DFT-LDA gives the (001) surface of rock-salt TiN (Fm-3m) (4.2 Å film) a work function of 3.07 eV. When TiN (Fm-3m) is measured, the work function is 3.74 eV.

r2SCAN meta-GGA predicts that the (001) surface of rock-salt ZrC (Fm-3m) (11.8 Å film) has a work function of 4.09 eV. When ZrC (Fm-3m) is measured, the work function is 3.8 eV.

DFT-LDA gives the (112̄0) facet of BeTiB (P6̄m2) (d_slab = 6.6 Å) a work function of 4.39 eV.

GGA-PBE gives the (100) facet of WMoSi₄ (C2/m) (d_slab = 7.9 Å) a work function of 4.48 eV.

rev-vdW-DF2 predicts that the (0001) facet of hcp La (d_slab = 8.9 Å) has a work function of 3.32 eV. Measurements on La (α, hexagonal, P63/mmc) find a work function of 3.5 eV.

GGA-PBE gives the (110) facet of MoB₄ (Immm) (d_slab = 7.6 Å) a work function of 5.00 eV.

GGA-PBE gives the (010) facet of IrPtGe₂ (Pmc2₁) (d_slab = 18.8 Å) a work function of 4.77 eV.

GGA-PBE predicts that As_Te (site 1 of 3) in a sheet of Hf₂ZrSe₃Te₃ (11.1% As-doped) has a work function of 5.08 eV.

GGA-PBE predicts that the (100) facet of Co₂GeSi (C2/m) (d_slab = 17.3 Å) has a work function of 4.47 eV.

PW91 gives the (0001) surface of 4H-Ag (P63/mmc) (4.7 Å film) a work function of 4.46 eV. In the lab, Ag (phase not stated) shows a work function of 4.3 eV (vacuum work function).

GGA-PBEsol predicts that the (110) facet of NbP (I4₁md) (d_slab = 5.9 Å) has a work function of 3.87 eV.

GGA-PBE predicts that the (101̄0) facet of W₂MoN₃ (P6̄2m) (d_slab = 8.6 Å) has a work function of 4.57 eV.